DFT results

According to optB86b-vdW, a (0001)-oriented surface of Y2GeI2 [R-3m, rhombohedral] has an ionization potential of 4.67 eV.

At the r2SCAN+D4 level, a (001)-oriented surface of thorium nitride chloride [P4/nmm, tetragonal] shows an ionization potential of 6.03 eV.

According to DFT-PBE, a (101)-oriented surface of BaLi2Ge [Pmmn, orthorhombic] has an ionization potential of 2.75 eV.

According to DFT-r2SCAN, the (10-12) surface of Cu2ThN2 [P-3m1] has an ionization potential of 2.48 eV.

At the r2SCAN+rVV10 level, a (001)-oriented surface of AlLiGeSe4 [I222, orthorhombic] shows an ionization potential of 6.33 eV.

At the r2SCAN+rVV10 level, a (11-20)-oriented surface of CeBaN2 [P63/mmc, hexagonal] shows an ionization potential of 1.94 eV.

At the r2SCAN+rVV10 level, a (010)-oriented surface of OsBaO5 [Cm, monoclinic] shows an ionization potential of 7.05 eV.

According to r2SCAN+rVV10, a (001)-oriented surface of Be4AcCsN4 [P4/nbm, tetragonal] has an ionization potential of 1.22 eV.

According to rev-vdW-DF2, a (001)-oriented surface of PbCa4I4 [C2/m, monoclinic] has an ionization potential of 3.23 eV.

At the DFT-r2SCAN level, the (001) surface of K2NiF4-type Ca2SiO4 [I4/mmm] shows an ionization potential of 4.07 eV.

According to r2SCAN+rVV10, the (001) surface of PdInCl7 [C2/m] has an ionization potential of 7.12 eV.

According to r2SCAN+rVV10, a (101)-oriented surface of calcium amide [I41/amd, tetragonal] has an ionization potential of 4.91 eV.

According to r2SCAN+D4, a (110)-oriented surface of TaCu3Te2Se2 [Cmm2, orthorhombic] has an ionization potential of 4.57 eV.

According to r2SCAN+rVV10, the (01-12) surface of CaHgO2 [R-3m] has an ionization potential of 5.43 eV.

At the r2SCAN+rVV10 level, a (100)-oriented surface of argutite (germania) shows an ionization potential of 8.72 eV.

At the DFT-r2SCAN level, a (101)-oriented surface of sodium stannate [C2/c, monoclinic] shows an ionization potential of 5.35 eV.

At the r2SCAN+rVV10 level, a (10-11)-oriented surface of RhH3F6 [R-3, rhombohedral] shows an ionization potential of 7.33 eV.

According to r2SCAN+rVV10, a (10-14)-oriented surface of ZrSrN2 [R-3m, rhombohedral] has an ionization potential of 3.05 eV.

At the r2SCAN+rVV10 level, a (0001)-oriented surface of RuRa2H6 [P-3m1, trigonal] shows an ionization potential of 2.03 eV.

At the DFT-r2SCAN level, a (11-20)-oriented surface of wurtzite boron phosphide shows an ionization potential of 5.59 eV.

According to DFT-r2SCAN, a (10-10)-oriented surface of yttrium fluoride [P63/m, hexagonal] has an ionization potential of 9.46 eV.

According to optB86b-vdW, the (001) surface of Cu2CdI4 [I222] has an ionization potential of 5.42 eV.

According to DFT-r2SCAN, a (10-1)-oriented surface of AlBe3ScC3 [P21/m, monoclinic] has an ionization potential of 3.68 eV.

At the r2SCAN+rVV10 level, a (001)-oriented surface of Zr3N3Br2Cl [C2/m, monoclinic] shows an ionization potential of 6.61 eV.